r2SCAN+rVV10 with HSE06 band edges predicts that Cu3Au(110) (Pm-3m)/HgCdTe2(112) (P-4m2) [zincblende (110)] (remark: this method failed a lab check: a barrier's change between two metals on one substrate) has a Schottky barrier Φn of -0.26 eV and a Schottky barrier Φp of 0.69 eV.